First-principles data

formula  symmetry  system  method  remark  energy of substitution [eV]
orthorhombic Zr5Ge3  Fmmm  Si-on-Ge substitution (9-fold site), site fraction 1/12  HSE06  -  -0.15
monoclinic HfSn3S2Se6  Pm  I-on-S substitution (next to 1 Hf and 2 Sn), site fraction 1/4  optPBE-vdW  doubtful: it includes the strain energy of another functional's geometry  -0.28